DFT results

DD-PBE0 on HSE06 geometries gives In on Hf's site next to La on Hf's site in monoclinic HfO2 in P21/c (charge -1, spin 1/2, about C1 symmetry, nucleus: Hf with 7 O at 2.03 to 2.31 Å, 2.16 Å from the atom with the most spin) (remark: this charge is never the stable one; the isotropic part lacks core polarization) an isotropic ¹⁷⁷Hf hyperfine coupling a of -2.18 MHz and an axial ¹⁷⁷Hf hyperfine coupling b (A∥ = a + 2b) of 1.85 MHz.